Zn2SSe [R3m] by DFT-r2SCAN (remark: doubtful: it includes the strain energy of another functional's geometry) => heat of formation -0.91 eV/atom
CaHgGeSe3 [P-6, No. 174] by DFT-PBE => heat of formation -0.58 eV/atom
CuCd2ZnO4 [P3m1, No. 156] by SevenNet-l3i5 (machine-learned potential) => heat of formation -0.91 eV/atom
La2PdSiO6 [P4/mmm, No. 123] by DFT-PBE => heat of formation -2.34 eV/atom
CaScBiTe2Se2 [P2/m, No. 10] by r2SCAN+SOC (remark: doubtful: it includes the strain energy of another functional's geometry) => heat of formation -1.24 eV/atom
PdRh2O4 [Fd-3m, No. 227] by DFT-PBE (remark: doubtful: it includes the strain energy of another functional's geometry) => heat of formation -0.46 eV/atom
Co2Ni3Si10 [I4/mmm, No. 139] by DFT-r2SCAN => heat of formation -0.42 eV/atom
ordered Zr0.25Ti0.75O2 [P2, No. 3] by DFT-r2SCAN => heat of formation -3.41 eV/atom
ZnSnS2 [Pmm2] by DFT-PBEsol => heat of formation -0.41 eV/atom
Mo4S4SeTe3 [Pm] by r2SCAN+D3(BJ) => heat of formation -0.72 eV/atom
Li2SrTaNbS7 [Cmmm, No. 65] by DFT-PBEsol => heat of formation -1.14 eV/atom
Mg3CdZn2S6 [Pm] by DFT-PBE => heat of formation -1.07 eV/atom